Calculated properties

monoclinic Li2Sb(CO3)(PO4) (P21/m, monoclinic) was studied in r²SCAN+SOC, where its r2SCAN band gap with spin-orbit coupling equals 4.64 eV.

Within r2SCAN meta-GGA, tetragonal LaPtIn3 (I4mm, tetragonal) is found to have a reflectivity for light of wavelength 450 nm of 50 %, a reflectivity for light of wavelength 550 nm of 52 %, a reflectivity for light of wavelength 633 nm of 54 % and a reflectivity for light of wavelength 650 nm of 56 %.

hexagonal Zr3Cu3Al2 (P-62m, hexagonal) was studied in r2SCAN meta-GGA, where its lightness (L*) equals 78, its CIELAB red-green coordinate a* equals -4, its CIELAB b* (+ yellow, − blue) equals 4 and its C* equals 5.

monoclinic KWO(P2O7) (P21/c, monoclinic) was studied in r²SCAN+U, where its G equals 23.2 GPa, its E equals 58.2 GPa, its lateral contraction ratio ν equals 0.25, its crystal density equals 3.95 g/cm3, its K equals 37.4 GPa and its elastic anisotropy index Aᵁ equals 0.80.

trigonal Ag2NiO3 (P-3m1, trigonal) was studied in r²SCAN+U, where its Ag 4d orbital occupancy per atom equals 9.6, its barycentre of the filled part of the Ag 4d band referenced to the Fermi energy equals -3.16 eV, its Ni 3d orbital occupancy per atom equals 8.2, its barycentre of the filled part of the Ni 3d band referenced to the Fermi energy equals -3.25 eV, its O 2p orbital occupancy per atom equals 5.0 and its barycentre of the filled part of the O 2p band referenced to the Fermi energy equals -3.54 eV.

orthorhombic Rb2Li14Pd3O14 (Immm, orthorhombic) was studied in HSE06 hybrid DFT, where its theoretical band gap equals 2.8 eV.

Within r2SCAN meta-GGA, hexagonal Zr3Ni2Cu4 (P-62m, hexagonal) (remark: metallic, and in good metals electrons carry most of the heat) is found to have a bulk modulus divided by modulus of rigidity of 3.06, a vl of 5.19 km s⁻¹, a transverse acoustic velocity of 2.48 km s⁻¹, an average sound speed v_avg of 2.79 km s⁻¹, a θD of 337 K and a minimum lattice contribution to the thermal conductivity of 0.93 W m⁻¹ K⁻¹.

orthorhombic Ca3Sb4 (Fdd2, orthorhombic) was studied in r²SCAN+rVV10, where its ρλ figure of merit along the worst transport axis equals 580 ×10⁻¹⁶ Ω m².

monoclinic MnAg2Au8 (C2/m, monoclinic) was studied in r2SCAN meta-GGA, where its Mn 3d orbital occupancy per atom equals 5.4, its barycentre of the filled part of the Mn 3d band referenced to the Fermi energy equals -3.60 eV, its Ag 4d orbital occupancy per atom equals 9.9, its barycentre of the filled part of the Ag 4d band referenced to the Fermi energy equals -4.59 eV, its Au 5d orbital occupancy per atom equals 9.8 and its barycentre of the filled part of the Au 5d band referenced to the Fermi energy equals -4.46 eV.

cubic Ca6ThTe8 (Fm-3m, cubic) was studied in r²SCAN+rVV10, where its average Ca Bader charge equals 1.48 e, its average Th Bader charge equals 2.07 e and its average Te Bader charge equals -1.37 e.

Mn2NbGa (P4/mmm) was studied in r2SCAN meta-GGA, where its Ga 4p orbital occupancy per atom equals 2.7 and its barycentre of the filled part of the Ga 4p band referenced to the Fermi energy equals -3.21 eV.

Within r²SCAN+U, rhombohedral NaSr3UO6 (R-3c, rhombohedral) is found to have a magnetic moment per atom of 0.1 μ_B/atom.

orthorhombic FePd3Pt2 (Cmmm, orthorhombic) was studied in r2SCAN meta-GGA, where its N_3d(EF) of Fe in states/(eV·Fe atom) equals 0.41, its N_4d(EF) of Pd in states/(eV·Pd atom) equals 0.64 and its N_5d(EF) of Pt in states/(eV·Pt atom) equals 0.69.

tetragonal Y5PtIn4 (P4/mmm, tetragonal) was studied in r2SCAN meta-GGA, where its heat of formation equals -0.7 eV atom⁻¹.

orthorhombic calcium metaniobate (Pbam, orthorhombic) was studied in r²SCAN shifted to the HSE06 gap, where its n∞ equals 2.13, its ε∞ equals 4.52, its RI at 589 nm equals 2.19, its birefringence in the long-wavelength limit equals 0.120, its birefringence value (Δn) at λ = 589 nm equals 0.140 and its V-number equals 26. As measured, CaNb2O6 (fersmite, Pbcn) has a refractive index of 2.18 (single crystal, greatest principal value).

monoclinic C14H16O4Se (C2/c, monoclinic) was studied in r²SCAN+rVV10, where its convex hull distance ΔE_hull equals 190 meV/atom, its E_coh equals 4.80 eV atom⁻¹ and its crystal density equals 1.81 g/cm3.